Q: What does r²SCAN give for an O atom (bonded to 2 Ga and 1 Zn; 2.59 Å from the defect) at an O vacancy holding one H (charge +1; as H on metal; the missing O was bonded to 1 Ga and 2 Zn; nearest metals Ga at 1.7 Å, Zn at 1.8 Å, Zn at 2.4 Å, Zn at 3.3 Å and Zn at 3.4 Å) in reduced-density amorphous InGaZnO4 (ρ = 5.53 g cm⁻³) (remark: such values missed their lab check; a learned potential made the glass)?
A: The ¹⁷O quadrupolar coupling constant C_Q is 4.80 MHz and the η_Q is 0.28.